Calculated properties

PBE0 gives a neutral Pb antisite on the Sn site in SnPbSr2O6 (P21/c) (40-atom cell) a calculated widest band gap in the vicinity of the Fermi level of 2.695 eV and a calculated E_LUMO − E_HOMO of 2.695 eV.